First-principles data

compound & system & functional & remark & initial-state adsorption energy E$_{ads}$ (negative values indicate binding) [eV] & energy of the product relative to the separated reactants [eV] \\
\hline
Si(100)-(2×1), with one H on each dimer atom & etch step (*Si)2(*SiH)SiH + Br2(g) → (*Si)2SiHBr + *SiHBr (Br2 breaking the Si-Si dimer bond), 1.18 nm² cell & RPBE//r2SCAN+rVV10 & not checked against measurements & 0.08 & -1.73 \\